Simulation summary

Q: What does r2SCAN give for CCuNSe in R3m?
A: The formation energy from the elements is 0.23 eV/atom.